Computed values

Formula	Symmetry	Theory	Remark	ΔH_f [eV per atom]
TlH3Cu2S2O10	#12	PBEsol	-	-1.1
Cr3Fe	Pm-3n	r2SCAN	doubtful	0.4
BaSb4O6	#123	SCAN+rVV10	-	-1.4
AlPd3AuNi	#187	optPBE-vdW	-	-0.3